Simulation summary

## TiTaSi4 in P21/m
PBE results
N(E) within ~0.4 eV of EF: 0.425 states/eV per atom

## aluminum thiophosphate(100) surface in No. 82, 5.5 Å thin film
LDA results
conduction band minimum below the vacuum level: 3.56 eV

## Cu2GaAlO4 in P-3m1, (10-10) surface, 10.1 Å film
PBEsol results
calculated Eg (direct): 1.484 eV

## GeSc2SeTe3(100) surface in No. 44, 14.5 Å thin film
r2SCAN results
conduction band minimum below the vacuum level: 4.20 eV

## Hf4ZrCN4 in No. 160
PBE results
N(E) within ~0.4 eV of EF: 0.294 states/eV per atom

## GaB2AsSb2 in No. 8
HSE06@PBE results
calculated width of the largest electronic gap close to EF: 0.955 eV
calculated E_LUMO − E_HOMO: 0.955 eV

## Sc2In2AlN5 in C2/m, (100) surface, 13.7 Å film
PBEsol results
WF: 5.09 eV

## Hf3C2N(100) surface in No. 12, 20.5 Å thin film
r2SCAN+rVV10 results
N(E) within ~0.2 eV of EF: 0.172 states/eV per atom

## ZrSnGeSi3N8 in No. 160
PBEsol results
elastic tensor component C33: 393.9 GPa
elastic tensor component C44: 120.3 GPa
maximum zone-centre phonon frequency ω_max of the modelled cell: 876.0 cm⁻¹
ΔH_mix relative to Sn2GeSi3N8 (R3m) and Zr2GeSi3N8 (R3m): 11.76 meV per atom
νH: 0.260
longitudinal wave velocity of the polycrystalline aggregate: 8.387 km s⁻¹

## Ga2Al2SiO8 in No. 12
LDA results
remark: doubtful: it includes the strain energy of another functional's geometry
heat of formation: -2.79 eV atom⁻¹

## ZrTi2SnTe8 in No. 10
PBE+D3(BJ) results
remark: without LO-TO splitting
highest phonon wavenumber at q = 0 (without LO–TO splitting): 237 cm⁻¹

## 2H-molybdenum ditelluride in No. 194, atomically thin sheet, 3 ML
rev-vdW-DF2 results
conduction-band effective mass: 0.53 m0